Within ωB97M-V without VV10//ωB97X-D3(BJ), gaseous SnCl(OMe) (name: chloro(methoxo)tin) is found to have a dipole moment of 1.82 D. gaseous Co(C5Me5)(cod) (from the crystal with space group P21/c, 4 formula units per primitive cell) was studied in rev-vdW-DF2, where its dipole moment equals 1.66 D and its mean Co-C bond length equals 2.048 Å. Within ωB97M-V without VV10//ωB97X-D3(BJ), gaseous IrO2(OH) (name: hydroxodioxoiridium) is found to have a dipole moment of 1.57 D. Within PBE0-D3(BJ), gaseous Y(allyl)3 is found to have a dipole moment of 0.48 D, a HOMO energy of -5.71 eV, a computed HOMO-LUMO gap of 4.53 eV, a zero-point energy of 541.1 kJ/mol, a standard entropy at 298 K of 472 J/(mol K) and a harmonic wavenumber of the strongest infrared band of 822 cm-1. Within ωB97X-D3(BJ), gaseous Nb(NH2NH)I4 is found to have a dipole moment of 6.35 D. Within scalar-relativistic r2SCAN, the Li–S pair (neutral atoms, isolated) (lowest-energy state found, μ > 0 for S(δ+) polarity) is found to have a dipole moment (0.6 Å apart) of 0.41 D, a dipole moment (0.7 Å apart) of 0.46 D, a dipole moment (0.8 Å apart) of 0.14 D, a dipole moment (0.9 Å apart) of -0.87 D, a dipole moment (1 Å apart) of -2.42 D and a dipole moment (1.1 Å apart) of -3.01 D. gaseous Sn(NH2)2 (name: diamidotin) was studied in ωB97M-V without VV10//ωB97X-D3(BJ), where its dipole moment equals 0.40 D. Within ωB97M-V without VV10//ωB97X-D3(BJ), gaseous Ga(NEt2)2 (name: bis(diethylamido)gallium) is found to have a dipole moment of 0.12 D. gaseous Ir(SiH3)2(acac)(CO) (acac: acetylacetonate) was studied in ωB97X-D3(BJ), where its dipole moment equals 5.02 D. gaseous NbCl4(NCO) (name: tetrachloro(isocyanato)niobium) was studied in ωB97M-V without VV10//ωB97X-D3(BJ), where its dipole moment equals 0.20 D. Within scalar-relativistic r2SCAN, the Sc–Cr pair (neutral atoms, isolated) (lowest-energy state found, μ > 0 for Cr(δ+) polarity) is found to have a dipole moment (0.2 Å apart) of 1.15 D, a dipole moment (0.25 Å apart) of 1.16 D, a dipole moment (0.3 Å apart) of -1.96 D, a dipole moment (0.35 Å apart) of -2.02 D, a dipole moment (0.4 Å apart) of -2.08 D and a dipole moment (0.45 Å apart) of -2.13 D. gaseous SiCl(NH2)3 (name: triaminochlorosilane) was studied in ωB97M-V without VV10//ωB97X-D3(BJ), where its dipole moment equals 2.39 D. Within ωB97M-V without VV10//ωB97X-D3(BJ), gaseous CoCl2(NMe3) (name: dichloro(trimethylamine)cobalt) is found to have a dipole moment of 6.35 D. gaseous ZrCl4(CO) was studied in PBE0-D3(BJ), where its dipole moment equals 2.29 D, its HOMO energy equals -9.39 eV, its computed HOMO-LUMO gap equals 6.45 eV, its zero-point energy equals 31.7 kJ/mol, its standard entropy at 298 K equals 432 J/(mol K) and its harmonic wavenumber of the strongest infrared band equals 408 cm-1. Within scalar-relativistic r2SCAN, the Se–Sb pair (neutral atoms, isolated) (lowest-energy state found, μ > 0 for Sb(δ+) polarity) is found to have a dipole moment (0.3 Å apart) of -2.36 D, a dipole moment (0.35 Å apart) of -3.92 D, a dipole moment (0.4 Å apart) of -4.27 D, a dipole moment (0.45 Å apart) of -2.91 D, a dipole moment (0.5 Å apart) of -3.75 D and a dipole moment (0.6 Å apart) of -1.15 D. Within PBE0-D3(BJ), gaseous SnMe3(NC4H8) (NC4H8: pyrrolidino) is found to have a dipole moment of 0.84 D, a HOMO energy of -5.73 eV, a computed HOMO-LUMO gap of 5.35 eV, a zero-point energy of 594.1 kJ/mol, a standard entropy at 298 K of 495 J/(mol K) and a harmonic wavenumber of the strongest infrared band of 2904 cm-1.